Computed values

When the product complex of the gas-phase ligand exchange Ti(CH3CH(CH3)O)4 + Al(CH3)3 → Ti(CH3CH(CH3)O)3(CH3) + Al(CH3CH(CH3)O)(CH3)2 (singlet state) is calculated with ωB97X-D3(BJ), the r(Al–O) for the bond made in the reaction is 1.82 Å and the Mayer bond order of the Al–O bond formed in the reaction is 0.61. When the product complex of the gas-phase ligand exchange Al(CH3CH(CH3)O)(CH3)2 + SiCl(CH3)3 → Al(CH3)2Cl + Si(CH3)3(OCH(CH3)2) (singlet) is calculated with ωB97X-D3(BJ), the Al-O bond length (bond that breaks during the reaction) is 1.95 Å, the Mayer bond index of the Al-O bond that the reaction cleaves is 0.47, the Si-Cl bond length (bond that breaks during the reaction) is 3.71 Å, the Mayer bond index of the Si-Cl bond that the reaction cleaves is 0.03, the r(Al–Cl) for the bond made in the reaction is 2.17 Å and the Mayer bond order of the Al–Cl bond formed in the reaction is 0.99. When the reactant complex of the gas-phase ligand exchange Cu(dmap)2 + AlCl3 → Cu(dmap)Cl + Al(dmap)Cl2 (doublet; dmap: 1-dimethylamino-2-propoxide) is calculated with ωB97X-D3(BJ), the r(Al–O) for the bond made in the reaction is 1.79 Å and the Mayer bond order of the Al–O bond formed in the reaction is 0.75. We ran ωB97X-D3(BJ) on the activated complex through which SiH$_{2}$(OCH$_{3}$)$_{2}$ and AlH$_{3}$ exchange ligands in the gas phase to form SiH$_{3}$OCH$_{3}$ and AlH$_{2}$(CH$_{3}$O) (singlet pathway) and found that its forming Al–O bond length is 1.80 Å and its Mayer bond order of the forming Al-O bond is 0.69. When the reactant complex of the gas-phase ligand exchange Al(CH3CH(CH3)O)(CH3)2 + Ga(CH3)3 → Al(CH3)3 + Ga(CH3CH(CH3)O)(CH3)2 (singlet) is calculated with ωB97X-D3(BJ), the Al-O bond length (bond that breaks during the reaction) is 1.71 Å, the Mayer bond index of the Al-O bond that the reaction cleaves is 1.14, the Ga-C bond length (bond that breaks during the reaction) is 2.18 Å, the Mayer bond index of the Ga-C bond that the reaction cleaves is 0.54, the r(Al–C) for the bond made in the reaction is 2.12 Å and the Mayer bond order of the Al–C bond formed in the reaction is 0.61.